At the HISS level, O$_{\mathrm{i}}$ in β-Ga$_2$O$_3$ (total magnetic moment 1 μB for q = +1 and 0 μB for q = 0) (remark: such barriers missed their lab check, and real ones can be far lower) shows a classical capture barrier from the configuration-coordinate curves (electron capture at charge +1) of 0.37 eV and a Marcus capture barrier (electron capture at charge +1) of 0.36 eV.
According to r2SCAN meta-GGA, the Al$_{\mathrm{Si}}$–Al$_{\mathrm{Si}}$ complex in 4H-SiC (both defects at cubic (k) sites of the Si sublattice, net magnetic moment 2 μB at q = 0 and 1 μB at q = -1, not the lowest-energy form but a metastable one at q = -1) (remark: the spin is unsure; a lower electronic state was found; such barriers missed their lab check, and real ones can be far lower) has a classical capture barrier from the configuration-coordinate curves (hole capture at charge -1) of 0.00 eV and a Marcus capture barrier (hole capture at charge -1) of 0.00 eV.
At the HISS level, the Mg$_{\mathrm{Hf}}$–Ti$_{\mathrm{Hf}}$ complex in baddeleyite-type HfO$_2$ (total magnetic moment 0 μB for q = -2 and 1 μB for q = -3) (remark: the pair isn't bound at some charges; such barriers missed their lab check, and real ones can be far lower) shows a classical capture barrier from the configuration-coordinate curves (electron capture at charge -2) of 0.13 eV and a Marcus capture barrier (electron capture at charge -2) of 0.14 eV.
At the r2SCAN meta-GGA level, the V$_{\mathrm{O}}$–V$_{\mathrm{Zr}}$ complex in ordered Hf$_{0.5}$Zr$_{0.5}$O$_2$ (Pc) (2Hf+1Zr-coordinated O site (mean 2.11 Å), net spin polarization 1 μB in the +1 charge state and 0 μB in the 0 charge state, 0 state taken in its metastable configuration) (remark: the host also self-traps holes; from an extrapolated curve; such barriers missed their lab check, and real ones can be far lower) shows a classical capture barrier from the configuration-coordinate curves (hole capture at charge 0) of 0.03 eV and a Marcus capture barrier (hole capture at charge 0) of 0.05 eV.
At the DD-r2SCAN level, Rh$_{\mathrm{Ga}}$ in zincblende GaAs (total magnetic moment 0 μB for q = +2 and 1 μB for q = +1) (remark: such barriers missed their lab check, and real ones can be far lower) shows a classical capture barrier from the configuration-coordinate curves (hole capture at charge +1) of 0.02 eV and a Marcus capture barrier (hole capture at charge +1) of 0.02 eV.
At the DD-r2SCAN level, Ca$_{\mathrm{In}}$ in bixbyite In$_2$O$_3$ (Ia$\bar{3}$) (In site surrounded by 6 O atoms averaging 2.18 Å away, m$_{tot}$(q = +1) = 2 μB, m$_{tot}$(q = 0) = 1 μB) (remark: the same atoms are lower as another defect; from an extrapolated curve; such barriers missed their lab check, and real ones can be far lower) shows a classical capture barrier from the configuration-coordinate curves (electron capture at charge +1) of 0.28 eV and a Marcus capture barrier (electron capture at charge +1) of 0.49 eV.
At the HISS level, Ta$_{\mathrm{Al}}$ in corundum (Al$_2$O$_3$) (total magnetic moment 3 μB for q = -1 and 2 μB for q = -2) (remark: one vibration describes it poorly; such barriers missed their lab check, and real ones can be far lower) shows a classical capture barrier from the configuration-coordinate curves (electron capture at charge -1) of 0.94 eV.
According to r2SCAN meta-GGA, O$_{\mathrm{i}}$ in B1 MgO (total magnetic moment 0 μB for q = 0 and 1 μB for q = -1) (remark: one charge is never the lowest (negative U); such barriers missed their lab check, and real ones can be far lower) has a classical capture barrier from the configuration-coordinate curves (hole capture at charge -1) of 0.52 eV.
According to HSE06 hybrid DFT, the Fe$_{\mathrm{Ga}}$–V$_{\mathrm{Ga}}$ complex in wurtzite GaN (net spin moment: 6 μB for charge -2, 5 μB for charge -3, metastable defect configuration for charge -3) (remark: the spin is unsure; the carrier changes its orbital on the way; such barriers missed their lab check, and real ones can be far lower) has a classical capture barrier from the configuration-coordinate curves (electron capture at charge -2) of 0.04 eV, a Marcus capture barrier (electron capture at charge -2) of 0.07 eV and a Marcus capture barrier (hole capture at charge -3) of 1.08 eV.
According to DD-r2SCAN, the N$_{\mathrm{Ge}}$–Sn$_{\mathrm{Ge}}$ complex in diamond-cubic Ge (total magnetic moment 0 μB for q = +1 and 1 μB for q = 0) (remark: depends on the cell's size; from an extrapolated curve; such barriers missed their lab check, and real ones can be far lower) has a classical capture barrier from the configuration-coordinate curves (electron capture at charge +1) of 2.00 eV.